First-principles data

1. TlPbCsCl₆ (P312), (112̄0) surface plane, 3.6 Å slab: PBEsol theoretical smallest direct gap 2.377 eV